1. Mn5FeGe3 (P63/mcm), Co substituting for Mn (11-fold site), 1 in 20: GGA-PBEsol lattice constant a 7.112 angstrom, c-axis lattice parameter 4.949 angstrom, ⟨d_NN⟩ (dopant site, 11-fold coordination) 2.540 angstrom, volume change per atom -0.598 %
2. rhombohedral In2Al5P2As5 (R3m, no. 160): GGA-PBEsol stiffness matrix element C13 38.28 GPa, stiffness matrix element C33 136.6 GPa, stiffness matrix element C44 31.60 GPa, ν_VRH 0.279, empirical-model Hv 5.508 GPa
3. CuAl2Se3I (Cm): rev-vdW-DF2 calculated lowest direct bandgap 1.118 eV
4. cubic NbVCr4 (F-43m, no. 216): TPSS calculated energy gap 0.00 eV
5. tetragonal CaCuBi2 (P4/nmm, no. 129), bismuth-site tin (8-fold site), 1-in-16 replacement: r²SCAN+SOC D(E) averaged from about 0.4 eV below to about 0.4 eV above E_F 0.410 states/eV per atom
6. rhombohedral ZrTi2V2N5 (R-3m, no. 166): r2SCAN meta-GGA lattice constant a 3.009 angstrom, c-axis lattice parameter 36.83 angstrom
7. (101) tetragonal MnFe2Al3 surface (P4/mmm, no. 123), 8.1-Å-thick slab: GGA-PBEsol electron work function 4.23 eV
8. tetragonal yttrium tantalate (I41md, no. 109): r2SCAN meta-GGA lattice constant a 6.918 angstrom, c-axis lattice parameter 6.627 angstrom, mass density 6.992 g cm⁻³, ⟨d_NN⟩ 2.004 angstrom, shortest interatomic contact 1.901 angstrom; vs lab value: YTaO4 (phase not stated): density 7.5 g/cm³ (Nb-activated phosphor)
9. monoclinic Sc2Al3InTe8 (C2/m, no. 12): r2SCAN meta-GGA ΔE_f -0.73 eV/atom
10. monoclinic MgSnPb3Se5 (Cm, no. 8): SCAN+rVV10 (remark: doubtful: it includes the strain energy of another functional's geometry) excess enthalpy over a mechanical mixture of C2/m MgPb4Se5 and C2/m MgSn4Se5 -1.963 meV/atom
11. Mo4Ge3Si5 (P4mm), Nb substituting for Mo (site 4 of 4), 1 in 16: r²SCAN+D3(BJ)-ATM D(E) averaged from about 0.4 eV below to about 0.4 eV above E_F 0.173 states/eV per atom
12. LaYRu4 (F-43m): PBEsol+DMFT largest persistent d-electron local moment in the paramagnet 0.197 Bohr magnetons, highest instantaneous on-site magnetic moment of the d electrons 1.573 Bohr magnetons
13. In2GaAl4P7 (Imm2): HSE06 hybrid DFT calculated largest E_g near the Fermi energy 2.010 eV, calculated energy gap between occupied and unoccupied states 2.010 eV
14. La4Ni3Pb4 (R3), neutral Ni-on-Pb antisite (7-fold site), 33-atom cell, from the pure elements: MACE-MPA-0 (machine-learned potential) E_form -0.63 eV
15. V4ZnGeC2 (P-6m2), S substituting for C, 1 in 8: rVV10 D(E) averaged from about 0.4 eV below to about 0.4 eV above E_F 0.675 states/eV per atom
16. monoclinic SbTe5 (P2/m, no. 10), neutral tellurium-site vacancy (next to 6 Te), 48-atom supercell: rVV10 D(E) averaged from about 0.4 eV below to about 0.4 eV above E_F 0.477 states/eV per atom